Simulation summary

At the r²SCAN+rVV10 level, CsRbSiTe₃ (C2/m) shows a cesium electric field gradient (V_zz) of 5.41 ×10²¹ V/m², a cesium electric field gradient (EFG) asymmetry parameter of 0.02, an absolute value of the nuclear quadrupole coupling constant of cesium of 0.449 MHz, a highest Cs NQR frequency of 0.096 MHz, a rubidium electric field gradient (V_zz) of 2.21 ×10²¹ V/m² and a rubidium electric field gradient (EFG) asymmetry parameter of 0.18.

According to r2SCAN, LaTi₂Ir₂ (I4/mmm) has a bulk modulus of 142 GPa.

At the r2SCAN level, Ac₂CuGaO₆ (P4/mmm) shows a formation energy per atom of -2.61 eV per atom.

According to r2SCAN, alpha-cristobalite SiO₂ (P4₁2₁2) has an electron band mass of 0.54 m₀. Experimentally, SiO2 (amorphous) has an electron mass of 0.5 m_e (film, tunnelling effective mass, thermally grown thin oxide, Fowler-Nordheim tunnelling).

At the r²SCAN+rVV10 level, KNaIrCl₆ (P-31c) shows a m_e* in the ab plane of 9.1 m₀ and an electron effective mass m_e* along the c direction of 17 m₀.

At the r2SCAN level, CaPtZn (Pnma) shows a 11 component of the elastic stiffness tensor in Voigt notation of 124 GPa, a 12 component of the elastic stiffness tensor in Voigt notation of 56.2 GPa, a 13 component of the elastic stiffness tensor in Voigt notation of 60.1 GPa, a 22 component of the elastic stiffness tensor in Voigt notation of 129 GPa, a 23 component of the elastic stiffness tensor in Voigt notation of 90.1 GPa and a 33 component of the elastic stiffness tensor in Voigt notation of 123 GPa.

According to r2SCAN, FeNi₃ (R-3m) has a hyperbolic bandwidth of 0.00 eV and a ⟨ε_2^inter⟩ (800–2500 nm) of 33.

At the r²SCAN shifted to the HSE06 gap + spin-orbit coupling level, CsKNa₂I₄ (P2/m) shows a long-wavelength refractive index of 1.78, an ion-clamped dielectric constant of 3.18, a 589 nm refractive index of 1.83, a Δn (long-wavelength limit) of 0.012, an optical anisotropy Δn (589 nm) of 0.013 and a V_d of 24.

According to r²SCAN+rVV10, KTlAg₂I₄ (I222) has a shortest Ag–I bond length of 2.66 Å, a shortest K–I bond length of 3.50 Å and a shortest Tl–I bond length of 3.50 Å.

At the r²SCAN+rVV10 level, LaAgSn₂Se₄ (P2/m) shows a shear elastic modulus of 22.9 GPa, an elastic modulus (E) of 60.7 GPa, a Poisson's ratio of 0.33, a ρ of 6.22 g/cm3, a bulk modulus B of 57.0 GPa and a universal anisotropy index (5G_V/G_R + K_V/K_R − 6) of 1.5.

At the r²SCAN+rVV10 level, C₇H₄AgNO₂S₂ (P2₁/c) shows a mean Bader charge on silver atoms of 0.52 e, a mean Bader charge on carbon atoms of 0.02 e, a mean Bader charge on oxygen atoms of -1.36 e, a mean Bader charge on nitrogen atoms of -1.36 e, a mean Bader charge on hydrogen atoms of 0.09 e and a mean Bader charge on sulfur atoms of 1.52 e.

According to r²SCAN+U, Cu₂Fe₃V(PO₄)₆ (P1) has a mean Bader charge on copper atoms of 1.38 e, a mean Bader charge on iron atoms of 2.07 e, a mean Bader charge on vanadium atoms of 2.45 e, a mean Bader charge on phosphorus atoms of 3.90 e and a mean Bader charge on oxygen atoms of -1.45 e.